1. NiAuSn3 intermetallic (P2_1/c), (1 0 0) surface plane, 13.1 Å film: r²SCAN E_vac − E_F 4.51 eV
2. Sr2PdCuAs4 (strontium palladium copper arsenide), (110)-cut slab, about 8 Å thick (on the ordered crystal's own axes), with Co for the outermost Pd: optB88-vdW E_vac − E_F 3.87 eV
3. TiSiC2 (Pmc2_1), (0 1 0) surface plane, 11.9 Å film: GGA-PBEsol E_vac − E_F 3.89 eV
4. V5Ru6Si (vanadium ruthenium silicide) (Cmmm), (0 1 0) surface plane, 19.0 Å film: GGA-PBEsol E_vac − E_F 4.86 eV
5. MnAu4Ag intermetallic (P4/mmm), (1 0 1) surface plane, 9.4 Å film: HSEsol (remark: not the ground state) E_vac − E_F 4.67 eV
6. Ti6Pb2O (titanium lead oxide) (P-3m1), (10-10) surface plane, 5.1 Å film: HSE06 E_vac − E_F 4.02 eV
7. Nb2RuAl3 (P63/mmc), (10-10) surface, 4.5 Å film: optB88-vdW E_vac − E_F 3.75 eV
8. CdS (P42/mnm), (110) surface, 12.5 Å film: r²SCAN (remark: doubtful) E_vac − E_F 4.88 eV; vs experiment: CdS (wurtzite, P63mc): work function 4.4 eV (n-type)